DFT results

[LAK on r2SCAN geometries] 4H-SiC:Sb (P63mc, 1.56% of Si sites, [Sb] = 7.6×10²⁰ cm⁻³), periodically repeated neutral dopants, h site coordinated by 4 C, r2SCAN lattice constants of the pristine host, site symmetry 3m, no SOC (remark: the same calculation in HSE06 missed its lab check; another form is close in energy, and other methods may prefer it): Fermi energy measured from the top of the valence band = 3.241 eV, m*_opt (electrons) = 0.437 m0, unscreened Drude plasma energy = 1.54 eV
[r2SCAN+rVV10] chlorinated m-HfO2(-111) with 9.2 Cl/nm², reaction Hf* + 4 Cl* + 2 HI(g) → Hf vacancy + HfCl2I2(g) + 2 HCl(g) at a top Hf atom (originally bonded to 4 O and 3 Cl), surface area of 1.31 nm² per cell (remark: this method missed its lab check on which materials etch; includes the strain of a crowded layer; may include a rearrangement of the surface): overall reaction energy per atom removed = 1.79 eV